Simulation summary

crystal & symmetry & theory & plasma frequency [eV] & rms Fermi velocity [×10⁵ m/s] & resistivity times mean free path [×10⁻¹⁶ Ω m²] & lowest plasma frequency [eV] & highest plasma frequency [eV] & resistivity times mean free path along best axis [×10⁻¹⁶ Ω m²] \\
\hline
Hf$_{2}$Pd$_{3}$ & Cmcm & r²SCAN & 3.89 & 4.63 & 16.1 & 3.29 & 4.16 & 13.7 \\